Computed values

With MACE-MPA-0 (machine-learned potential), we obtain for Cs2InTiH6 [Fm-3m] a polycrystalline longitudinal sound velocity of 3.458 km/s, an aggregate shear-wave velocity V_S of 2.139 km/s and a Debye temperature (elastic) of 265.4 K.
With PET-OMAD-S (machine-learned potential), we obtain for Sr₆N₂BiSb [Fm3̄m] a polycrystalline longitudinal sound velocity of 4.514 km/s, an aggregate shear-wave velocity V_S of 2.850 km/s and a Debye temperature (elastic) of 310.0 K.